{"compound": "gaseous TiCl4(PH3)⁻", "system": "doublet, in loosely held pieces, anion of: tetrachloro(phosphine)titanium", "method": "ωB97X-D3(BJ)", "smallest Ti–Cl separation [angstrom]": 2.277, "Ti–P interatomic distance [angstrom]": 4.196}